DFT results

HSE12 gives Ga2Fe3(11-20) in R-3m (slab thickness = 8.1 Å) (remark: doubtful: it includes the strain energy of another functional's geometry) a surface energy per unit area of 1.29 J/m².
SevenNet-0 (machine-learned potential) predicts that PdCs2Te2(010) in Immm (slab thickness = 8.2 Å) has a surface energy per unit area of 0.17 J/m².
DFT-LDA gives Mg2BaSi2(100) in I4/mmm (slab thickness = 13.8 Å) (remark: doubtful: it includes the strain energy of another functional's geometry) a surface energy per unit area of 0.98 J/m².
SevenNet-0 (machine-learned potential) predicts that InSeO3F(100) in P-1 (slab thickness = 8.2 Å) has a surface energy per unit area of 0.29 J/m².
HSE gives ordered In0.5Ga1.5NAs(11-20) in P3m1 (slab thickness = 7.2 Å) (remark: doubtful: it includes the strain energy of another functional's geometry) a surface energy per unit area of -0.18 J/m².
optPBE-vdW predicts that the (111) surface of Ni8N in Fm-3m (16.4 Å film) (remark: doubtful: it includes the strain energy of another functional's geometry) has a surface energy per unit area of 1.99 J/m².
r²SCAN predicts that the (001) surface of MnO2 in Fd-3m (4.0 Å film) (remark: not the ground state) has a surface energy per unit area of 1.20 J/m².
PET-MAD-S 1.6 (machine-learned potential) gives Sn2SrRb2Se4(010) in C2/m (slab thickness = 8.4 Å) a surface energy per unit area of 0.29 J/m².